Calculated properties

Mg diffusion in Ir (bulk) by RPBE (remark: the same calculation in r2SCAN missed its lab check) → ΔE_sub of Mg relative to the most stable Mg state there 0.00 eV, relative energy of the substitutional Mg–vacancy pair on Ir sites, referenced to the most stable Mg state there 1.51 eV
HfSiO4 (#141), vacancy–Ti complex (V_Hf–Ti_Hf), charge -2, atom: Ti with 7 O at 1.83 to 2.16 Å, part of the defect by PBEsol ΔSCF on r2SCAN geometries (remark: such values missed their lab check, which had only other elements) → Ti 2p binding energy minus that of titanium substituting for hafnium in charge state 0 -0.82 eV